Computed values

## tetragonal CaS3 in #113
DFT-PBEsol results
mean electronic relative permittivity: 8.315
long-wavelength refractive index (mean over directions): 2.884

## monoclinic Sr4SeS5 in #8
PET-OMAD-S (machine-learned potential) results
bulk modulus: 43 GPa

## orthorhombic NbMoVC3 in #44
DFT-PBEsol results
density of states within about 0.2 eV of the Fermi level: 0.527 states/eV per atom
shear modulus (Hill average): 201.0 GPa
Young's modulus (Hill average): 501.8 GPa
Drude plasma energy (mean over directions): 6.005 eV
resistivity times mean free path, ρλ (mean over directions): 7.208 10⁻¹⁶ Ω m²
Poisson's ratio (Hill average): 0.248

## tetragonal Zr2As in #139, [001] axis strained uniaxially by -2%
PET-OMAD-S (machine-learned potential) results
lowest optical phonon at the zone centre (negative if imaginary): 94.95 cm⁻¹

## monoclinic Y4GeO8 in #12
DFT (r2SCAN) results
remark: doubtful
hole mass (harmonic mean over directions): 8.063 m_e

## tetragonal Ga4Ta3HfSb4 in #107
DFT-PBEsol results
bulk modulus: 129 GPa

## trigonal Al2LaSi2 in #164
DFT-PBEsol results
formation energy: -0.4 eV per atom

## tetragonal CuAlCo in #107
DFT (r2SCAN) results
bulk modulus: 177 GPa

## orthorhombic CuPtMoTi in #47
DFT (r2SCAN) results
calculated band gap: 0.0 eV

## tetragonal SnVZr in #139
SevenNet-0 (machine-learned potential) results
remark: doubtful: it relaxed to a cell whose proportions differ from the given one's by over 8%
volume: 21 Å³ per atom

## monoclinic In3AlGa2P5Bi in #8
DFT (r2SCAN) results
formation energy: -0.3 eV per atom

## trigonal TiO2 in #154
hybrid DFT (HSE06) results
remark: doubtful: it includes the strain energy of another functional's geometry
formation energy: -3.2 eV per atom
expt.: TiO2 (phase not stated): formation enthalpy -938.7 kJ/mol (298 K)

## monoclinic TiZrSr2O6 in #12
SCAN+rVV10 results
calculated smallest direct gap: 3.148 eV

## rhombohedral Ge2S3 in #148, [0001] axis strained uniaxially by -2%
DFT (r2SCAN) results
calculated smallest direct gap: 0.594 eV

## Ge2Sc in Fmmm
rev-vdW-DF2 results
density of states within about 0.4 eV of the Fermi level: 0.660 states/eV per atom

## rhombohedral SnCoLa2 in #160, biaxially strained by +0.8% in the (11-20) plane
DFT-PBEsol results
lowest optical phonon at the zone centre (negative if imaginary): 79.91 cm⁻¹

## orthorhombic Ag3Pt2 in #71
DFT-PBEsol results
density of states within about 0.2 eV of the Fermi level: 0.457 states/eV per atom

## rhombohedral AlGa3N4 in #160
optPBE-vdW results
calculated band gap: 2.0 eV
expt.: Al0.25Ga0.75N (alloy): optical gap 4.2 eV (film, nanostructure, 10 K, approximate absorption edge, waveguide layer in GaN quantum dot heterostructure, photoluminescence excitation)

## MgBe7S5Se3 in P3m1
DFT-PBEsol results
elastic Debye temperature: 504.1 K

## tetragonal Zn4SSe2Te in #82
DFT (r2SCAN) results
elastic constant C33: 87.78 GPa
elastic constant C44: 40.69 GPa
Poisson's ratio (Hill average): 0.297
longitudinal speed of sound in a polycrystal: 4.465 km/s
transverse speed of sound in a polycrystal: 2.401 km/s
elastic Debye temperature: 279.6 K

## tetragonal Ba2SH2 in #139
PET-MAD-S 1.6 (machine-learned potential) results
bulk modulus: 40 GPa

## orthorhombic SnAuSb2 in #65
TM results
calculated band gap: 0.0 eV

## BaNi2Al2 in C2/m, on the lattice of BaNi2Ga2
OFR2 results
calculated band gap: 0.0 eV

## cubic ZnCo2V in #225
PET-OMat-S (machine-learned potential) results
volume: 12 Å³ per atom

## orthorhombic In3Pd3Pt3Sc2Zr in #44
hybrid DFT (HSE06) results
calculated band gap: 0.0 eV

## 1T-VS2, sheared by +2.25% between the [11-20] and [0001] axes
DFT (r2SCAN) results
calculated band gap: 0.0 eV

## La3Y2LuSb3Bi3 in Cm
r2SCAN+rVV10 results
volume: 33 Å³ per atom

## trigonal InHgRbF6 in #149
DD-r2SCANH+SOC results
calculated smallest direct gap: 8.362 eV

## monoclinic Cd2Ge2AsP3 in #5, under uniaxial strain of +2% in the [100] direction, other dimensions fixed
SG4 results
energy relative to the unstrained cell: 2.995 meV/atom
uniaxial stress, positive in tension: 2.179 GPa

## hexagonal AlCd3B8 in #191
hybrid DFT (HSE06) results
calculated band gap: 0.0 eV

## tetragonal BiBa2KO in #123
DFT (r2SCAN) results
hole mass (harmonic mean over directions): 0.244 m_e

## rhombohedral HgMgS2 in #166
HLE17 results
calculated smallest direct gap: 2.345 eV